Q: What does LDA (VWN) give for C15 NbCo2 (under biaxial strain of +3% in the (001) plane, other dimensions fixed)?
A: The DOS within ~0.2 eV of EF is 1.725 states/eV per atom.

Q: What does PET-OMat-S (machine-learned potential) give for MgPb2Br5Cl in Cm (remark: without LO-TO splitting)?
A: The highest-frequency Γ mode without LO–TO splitting is 277 cm^-1.

Q: What does r2SCAN+SOC give for monoclinic BaPtZnIn in No. 8?
A: The DOS within ~0.4 eV of EF is 0.509 states/eV per atom.

Q: What does r2SCAN meta-GGA give for rhombohedral SrMgZn2 in No. 160?
A: The c-axis resistivity scaling figure of merit (ρ0λ) is 23.09 10⁻¹⁶ Ω m².

Q: What does HSE06+D3(BJ) give for monoclinic N3SO2F in No. 9?
A: The theoretical minimum direct band gap is 6.367 eV.

Q: What does sX-LDA give for CsAuCdTe2 in Cmme?
A: The theoretical electronic band gap is 2.1 eV.

Q: What does PET-MAD-S 1.6+D3(BJ) (machine-learned potential) give for hexagonal LaFI2 in No. 194?
A: The bulk modulus B is 25 GPa.

Q: What does r2SCAN+rVV10 give for hexagonal GeSe2 in No. 186?
A: The volume is 23 Å3/atom.

Task: estimate the HSE06 hybrid DFT result for tetragonal In5NP4 in No. 82.
Answer: theoretical electronic band gap 0.9 eV

Q: What does r2SCAN+D3(BJ)-ATM give for rhombohedral SrSnO3 in No. 148?
A: The formation energy from the elements is -2.5 eV per atom.

Task: estimate the SevenNet-l3i5 (machine-learned potential) result for orthorhombic ordered Ta3Te0.5S1.5 in No. 38 (remark: doubtful: it includes the strain energy of another functional's geometry).
Answer: enthalpy of mixing ΔH_mix from the I4/mmm end members Ta3Te2 and Ta3S2 -2.893 meV atom⁻¹

Q: What does AM05 give for MgScInZn in Pmmm?
A: The formation energy from the elements is -0.3 eV per atom.

Task: estimate the SCAN0 result for rhombohedral TaIrCoAl in No. 160.
Answer: magnetic moment per atom 0.0 Bohr magnetons per atom

Q: What does OFR2 give for orthorhombic Mg2NiO3 in No. 71 (uniaxial [100] strain of -0.5%)?
A: The volume is 9 Å3/atom.

Q: What does r2SCAN meta-GGA give for rhombohedral HgInPTe in No. 160?
A: The volume is 30 Å3/atom.

Task: estimate the MACE-MPA-0 (machine-learned potential) result for tetragonal HfNi2P2 in No. 139 (remark: without LO-TO splitting).
Answer: highest-frequency Γ mode without LO–TO splitting 451 cm^-1